Task: estimate the r²SCAN result for NaV2O4 (space group C2/c).
Answer: V spin magnetic moment m_s 1.15 Bohr magnetons

Q: What does r²SCAN+D4 give for C15 HfV2 (space group Fd-3m)?
A: The V spin magnetic moment m_s is 1.04 Bohr magnetons.

Q: What does vdW-DF2 give for V5Ge3 (space group I4/mcm)?
A: The V spin magnetic moment m_s is 0.00 Bohr magnetons.

Task: estimate the RPBE result for MoPt2-type VPt2.
Answer: V spin magnetic moment m_s 0.00 Bohr magnetons